Computed values

| Crystal | System | Functional | Remark | IR intensity per cell with the field normal to the surface [km/mol] |
|---|---|---|---|---|
| SiO$_2$(101) (α-cristobalite, 4.9 single silanols/nm²) | band of the Si-O stretch of OH bonded to Si (mixed with the motion of the slab's own bonds; the lower in wavenumber of 2 such; 2 modes per cell) at the reacting site after the step O-H* + SiMe2(NMe2)2 → O-SiMe2(NMe2)* + HNMe2, lateral cell size 1.6 nm² | DFT-PBEsol | not checked against measurements; the product may have lower forms | 96 |